| Crystal | Symmetry | Functional | Calculated E_gap [eV] |
|---|---|---|---|
| LiTaTeO6 | R3 | HSE | 4.35 |